DFT results

crystal  symmetry  case  theory  remark  result
Pd3RhTe6  No. 146  Fe-on-Pd substitution (site 2 of 3), 1 out of 12  M06-SX  -  net magnetic moment of the simulation cell (spin only) 3.773 μ_B; max. atomic spin moment m_s 3.236 μ_B
Cu3Au-type Pt3Ti  -  Zr-on-Ti substitution, Zr doping level: 12.5%  r2SCAN-L  -  DOS near E_F (about ±0.4 eV) 0.643 states/eV per atom
TiRb2KCl6  No. 148  -  hybrid DFT (HSE06)  -  total magnetic moment per atom 0.10 μB/atom
PtKRbTe2  No. 44  Cs-on-Rb substitution, 1 out of 8  hybrid DFT (HSE06)  -  cell parameter a 4.007 Å; unit cell dimension b 8.111 Å; cell length c 10.65 Å; mean dopant-site bond length (CN = 17) 4.125 Å; volume change per atom 0.726 %
Cu2ThP2(11-20) surface  No. 164  4.0-Å-thick slab  hybrid DFT (HSE06)  -  computed E_gap 1.03 eV
diamond-cubic Ge  Fd-3m  Rh substituting for Ge, 1 in 32  AM05  -  computed occupied-unoccupied gap 0.000 eV
Ba2F2BrI  P4mm  S substituting for Br, 1 in 4  DFT (r2SCAN)  -  net magnetic moment of the simulation cell (spin only) 1 μ_B
PtCo2Fe  -  slab model of the (100) surface, thickness ~7 Å, Cu replacing the outermost Fe atoms  DFT (PBEsol)  -  total magnetic moment per atom 1.33 μB/atom
Pt2LaGe(001) surface  No. 63  12.5-Å-thick slab  PET-OMat-S (machine-learned potential)  -  surface energy per unit area 0.92 J/m2
SrCd2Ge2  I4/mmm  (100) surface, 4.5 Å film  hybrid DFT (HSE06)  doubtful: it includes the strain energy of another functional's geometry  surface energy per unit area 0.67 J/m2
NiRu3La2  No. 166  Sr-on-La substitution, 1 out of 8  DFT (r2SCAN)  -  cell parameter a 5.291 Å; cell length c 13.53 Å; mean dopant-site bond length (CN = 16) 3.190 Å; volume change per atom 0.201 %
xifengite (Fe5Si3)  -  Au-on-Si substitution, 1 out of 12  DFT (PBEsol)  -  DOS near E_F (about ±0.4 eV) 0.886 states/eV per atom; spin polarization P close to the Fermi level -41.13 %; net magnetic moment of the simulation cell (spin only) 32.98 μ_B; max. atomic spin moment m_s 2.448 μ_B